compound; space group; system; theory; density of states within about 0.2 eV of the Fermi level [states/eV per atom]
C3 Si5; Amm2; P = 12 GPa; GFN1-xTB (tight binding); 0.219